[rev-vdW-DF2] CH3CHCH* → CH2CHCH* + H* on Al/Ir-terminated IrAl(110) (remark: not checked against measurements): reaction energy for separately adsorbed reactants and products = 0.05 eV
[ωB97X-D3(BJ)] gaseous Sb(SiH3)2⁺, singlet, cation of: bis(silyl)antimony: charge on the Sb atom from Hirshfeld population analysis (HPA) = 0.55 e, Hirshfeld charge on each silyl ligand = 0.22 e
[r²SCAN-D4//ωB97X-D3(BJ)] electron-impact ion-pair formation from gas-phase CoBr2 giving CoBr⁺ and Br⁻ (remark: not checked against measurements; an electronic state is unsure): thermodynamic threshold energy at 0 K = 8.90 eV
[TASK] an O vacancy near the interface of amorphous HfO2 on amorphous SiO2, 0.3 Å into the amorphous HfO2 from interface 1 (remark: one site in one model; a lower structure may be missing; the same calculation in HSE06 missed its lab check): (+2/0) charge transition level above the VBM of amorphous HfO2 = 2.87 eV
[transition-state theory on r²SCAN+rVV10] bare (100) face of TiN, MoCl5 adsorbed on a full inhibitor layer of methanethiol (bound by MeSH → CH3S* + ½ H2; 6.2 per nm²), 1.78 nm² of surface per supercell (remark: not checked against measurements; it binds more strongly between the inhibitors; its electronic state is in doubt; the adsorbed precursor is ionized, so this holds only at about one per cell; with estimated vibrations): Arrhenius activation energy for molecular desorption (400 °C) = 1.42 eV, lg(A/s⁻¹) for desorption of the undissociated molecule, T = 400 °C = 16.8, log10 of the molecular desorption rate constant in s⁻¹ at 250 °C = 3.1, log10 of the molecular desorption rate constant in s⁻¹ at 400 °C = 6.2, log10 of the molecular desorption rate constant in s⁻¹ at 550 °C = 8.1
[r2SCAN] monoclinic HfO2 [P21/c, no. 14], oxygen-site vacancy (V_O), 4-fold Hf-coordinated O site, mean distance 2.20 Å, total magnetic moment 1 μB for q = -1 and 2 μB for q = -2 (remark: the spin is unsure; one charge would lose its carrier to a band): total mass-weighted distortion ΔQ (-1/-2) = 1.97 amu^½ Å, maximum atomic displacement between charge states -1 and -2 = 0.14 Å
[ωB97M-V//ωB97X-D3(BJ)] gas-phase dipolar dissociation SiCl2(OSiH3) + e⁻ → SiCl2⁻ + SiH3O⁺ (rearranged) + e⁻ (remark: not checked against measurements): thermodynamic threshold energy at 0 K = 8.67 eV
[r²SCAN + transition-state theory with r²SCAN vibrations] orthorhombic YSi [Cmcm, no. 63], 0.2 at.% Si-rich (remark: this method missed its lab check on diffusion in compounds; a lower path may exist): Ea of Si net-transport diffusivity (not tracer) at 300 °C, ∥ c = 2.03 eV, log10 of the mass-transport (non-tracer) diffusion coefficient of Si along the c axis in cm²/s at 100 °C = -33.2, log10 of the mass-transport (non-tracer) diffusion coefficient of Si along the c axis in cm²/s at 300 °C = -23.7, log10 of the mass-transport (non-tracer) diffusion coefficient of Si along the c axis in cm²/s at 400 °C = -21.0, frequency factor D0 for net transport of silicon along c, as distinct from tracer diffusion = 1e-06 cm²/s, c-axis diffusion activation volume of Si for net transport, not tracer diffusion = 1.12 atomic volumes
[ωB97M-V//ωB97X-D3(BJ)] the gas-phase reaction Al(CH3CH(CH3)O)(CH3)2 + HOSiH2OSiH2OH → Al(OSiH2OSiH2OH)(CH3)2 + CH3CH(CH3)OH, path: proton relay through the neighboring OH; second reactant: a molecular model of a pair of neighbouring silanols; surface modeled: silica (remark: not checked against measurements; the saddle lies below the separated products; the direct proton transfer may be lower): ΔH‡(298 K) relative to separated reactants on the singlet surface = -105.3 kJ/mol
[PBE0-D3(BJ)//ωB97X-D3(BJ)] gas-phase reaction Si(CH3)3(N(CH3)2) + cyclo[OSiH2OSiH2OSiH2OSiH2] → Si(CH3)3(OSiH2OSiH2OSiH2OSiH2N(CH3)2), second reactant: a molecular model of a siloxane ring of four Si; surface modeled: silica (remark: not checked against measurements): ΔH‡(298 K) relative to separated reactants on the singlet surface = 91.7 kJ/mol
[transition-state theory with Eckart tunneling on ωB97M-V//ωB97X-D3(BJ)] gas-phase oxidative addition Ru(C2H5)Cp(CO) + Si2H6 → Ru(C2H5)(SiH3)2Cp(CO) (remark: this method missed its lab check on rates; may be far slower at low pressure): log10 k_HPL at 100 °C (k in cm³/molecule/s) = -21.5, log10 k_HPL at 200 °C (k in cm³/molecule/s) = -20.1, log10 k_HPL at 300 °C (k in cm³/molecule/s) = -19.1, log10 k_HPL at 400 °C (k in cm³/molecule/s) = -18.4
[PBEsol] fcc Pt, zirconium–vacancy pair moving on the platinum sublattice, path: the lowest for long-range travel (remark: a rival form or path lies close; this method missed its lab check): migration volume (positive if pressure raises the barrier) = 2.1 Å3, dE_m/dε for in-plane biaxial strain, (111) plane (ε > 0 in tension, min. over orientations) = -57 meV/%, maximum ∂Em/∂ε_biax over orientations, (111) plane, tensile strain positive = -2 meV/%, smallest signed change in migration barrier per unit tensile strain over all orientations, uniaxial stress along [100] = -98 meV/%, maximum strain derivative of the migration barrier over orientations, uniaxial stress along [100] (tensile strain positive) = 39 meV/%
[r²SCAN with HSE06 band edges] beta-Si3N4, silver dopant on a silicon site (Ag_Si), μi = μi(pure element) for every species (remark: not converged with the cell's size; not checked against measurements): formation energy with the Fermi level at midgap = 8.30 eV, equilibrium charge state for a mid-gap Fermi level = -2 e
[HSE06-D3(BJ)//r²SCAN+rVV10] hydrogen-terminated Si(001)-2×1 surface with SB steps in the non-rebonded configuration, reaction H* + H* → H2(g) (recombinative desorption) at two neighbouring atoms of a step's edge (Ge-H and Ge-H), slab model with a 4.73 nm² lateral cell (remark: not checked against measurements; a state with two lone dangling bonds may have a lower, spin-polarized form): reaction energy ΔE before by-product desorption, products adsorbed = 1.86 eV
[r²SCAN-D4/SMD//B3LYP-D4] aqueous oxidation of the Si-B bond of SiH2(OH)-BH3⁻ (a cluster model of boron-doped silicon) by HO2⁻, 3 additional explicit water molecules, 1 M etchant, single-step oxidation (remark: this method missed its lab check; continuum solvation is poor at so high a charge): Gibbs free energy of activation ΔG‡ at 25 °C for the greatest climb from the reactants or any previously reached minimum = 45.7 kJ/mol, log10 of the reaction rate per bond in 1/s from the Eyring equation at 25 °C with 1 M etchant = 4.8
[LAK on r²SCAN geometries] InGaZnO4 in a low-density amorphous state at 5.53 g/cm³, O atom (bonded to 2 In and 1 Ga; 3.12 Å from the defect) at interstitial H (charge -1; as a hydroxyl; nearest metals Ga at 2.6 Å, Ga at 2.7 Å, Zn at 2.8 Å, In at 2.9 Å and In at 3.0 Å) (remark: such values missed their lab check; a learned potential made the glass; metals trap two of the electrons, and in HSE06 such forms are almost never as stable as charge +1; includes a lasting rearrangement of the glass): ¹⁷O quadrupole coupling C_Q (eQV_zz/h) = 3.36 MHz